{"formula": "trigonal Al3Ga2I9Se", "sg": "P3, trigonal", "xc": "r²SCAN", "density [g/cm³]": 3.06, "cohesive energy [eV per atom]": 2.70}
{"formula": "monoclinic K2SnSi3O9·H2O", "sg": "P21/c, monoclinic", "xc": "r²SCAN", "density [g/cm³]": 3.05, "decomposition energy (negative if stable) [meV/atom]": 8, "cohesive energy [eV per atom]": 5.30}
{"formula": "LaMg12", "sg": "I4/mmm", "xc": "r²SCAN", "density [g/cm³]": 2.27, "decomposition energy (negative if stable) [meV/atom]": -2, "cohesive energy [eV per atom]": 1.95, "DOS(EF) [per eV per atom]": 0.37}
{"formula": "cubic InNa2Pt", "sg": "F-43m, cubic", "xc": "r²SCAN", "density [g/cm³]": 7.55, "decomposition energy (negative if stable) [meV/atom]": 78, "cohesive energy [eV per atom]": 2.86, "DOS(EF) [per eV per atom]": 0.41}
{"formula": "orthorhombic Hf18Li5MgN24", "sg": "Cmmm, orthorhombic", "xc": "r²SCAN", "density [g/cm³]": 11.19, "decomposition energy (negative if stable) [meV/atom]": 7, "cohesive energy [eV per atom]": 6.80, "DOS(EF) [per eV per atom]": 0.14}
{"formula": "stannite-type copper magnesium tin sulfide", "xc": "r²SCAN", "density [g/cm³]": 4.01, "decomposition energy (negative if stable) [meV/atom]": 19, "cohesive energy [eV per atom]": 3.80}
{"formula": "hexagonal O3SnTi", "sg": "P6322, hexagonal", "xc": "r²SCAN", "density [g/cm³]": 4.43, "decomposition energy (negative if stable) [meV/atom]": 11, "cohesive energy [eV per atom]": 5.84}
{"formula": "MgHfSb2O8", "sg": "Immm", "xc": "r²SCAN", "density [g/cm³]": 6.81, "decomposition energy (negative if stable) [meV/atom]": 35, "cohesive energy [eV per atom]": 5.37}
{"formula": "hexagonal Cu3Mg", "sg": "P63/mmc, hexagonal", "xc": "r²SCAN", "density [g/cm³]": 6.87, "decomposition energy (negative if stable) [meV/atom]": 57, "cohesive energy [eV per atom]": 3.39, "DOS(EF) [per eV per atom]": 0.25}
{"formula": "orthorhombic strontium metaborate (SrB2O4)", "sg": "Pbcn, orthorhombic", "xc": "r²SCAN", "density [g/cm³]": 3.35, "decomposition energy (negative if stable) [meV/atom]": 7, "cohesive energy [eV per atom]": 6.56}
{"formula": "monoclinic CdO11V4", "sg": "C2/m, monoclinic", "xc": "r²SCAN", "density [g/cm³]": 3.69, "decomposition energy (negative if stable) [meV/atom]": 14, "cohesive energy [eV per atom]": 5.55}
{"formula": "trigonal Po2Te", "sg": "P-3m1, trigonal", "xc": "rev-vdW-DF2", "density [g/cm³]": 8.51, "decomposition energy (negative if stable) [meV/atom]": 3, "DOS(EF) [per eV per atom]": 0.49}